Calculations on the Sc-Zn-Al compound ScZn2Al in No. 123 (on the lattice of ScZn2Ga) with DFT (LDA) yield a density of states within about 0.2 eV of the Fermi level of 0.606 states/eV per atom and a mean Fermi velocity of 5.317 10⁵ m/s. With DFT-r2SCAN, we obtain for the Cu-Pd-Ag compound CuPdAg4 in No. 47 (remark: doubtful) a density of states within about 0.2 eV of the Fermi level of 0.243 states/eV per atom. With OFR2, we obtain for La4O (lanthanum oxide) in No. 221 a density of states within about 0.2 eV of the Fermi level of 1.189 states/eV per atom. Calculations on Mn3Si2Al in No. 65 (on the lattice of Mn3Ga2Al) with DFT-r2SCAN yield a density of states within about 0.2 eV of the Fermi level of 0.646 states/eV per atom, a spin polarisation near the Fermi level of 14.79 % and a largest spin moment on one atom of 2.978 μB. Calculations on the Na-Au-Zn-Sn compound NaAuZn2Sn in No. 107 with r²SCAN+SOC yield a density of states within about 0.2 eV of the Fermi level of 0.422 states/eV per atom. With DFT-PBEsol, we obtain for the La-Sn compound La3Sn in No. 221 a density of states within about 0.2 eV of the Fermi level of 1.299 states/eV per atom, a Drude plasma energy (mean over directions) of 4.246 eV and a resistivity times mean free path, ρλ (mean over directions) of 11.17 10⁻¹⁶ Ω m². Calculations on In4AlPBi4 in No. 119 with DFT-r2SCAN yield a density of states within about 0.2 eV of the Fermi level of 0.041 states/eV per atom. Calculations on ScNi4Cu in F-43m (at 6 GPa) with r²SCAN+rVV10 yield a density of states within about 0.2 eV of the Fermi level of 0.961 states/eV per atom.